DFT results

non-crystalline InGaZnO4 formed by cooling at 270 kelvin per picosecond, Zn atom (neighbours O at 1.96, 2.00 and 2.06 Å; H at 1.59 Å; nearest metal In at 3.05 Å; 1.59 Å from the defect) at an O vacancy holding two H (charge 0; as two H on metals; the missing O was bonded to 2 In and 2 Zn; nearest metals Zn at 1.8 Å, Zn at 2.0 Å, In at 2.2 Å, Ga at 3.4 Å and Ga at 3.5 Å) by LAK on r2SCAN geometries (remark: such values missed their lab check; a learned potential made the glass; includes a lasting rearrangement of the glass) => quadrupole coupling C_Q of ⁶⁷Zn -23.5 MHz, field-gradient asymmetry η 0.82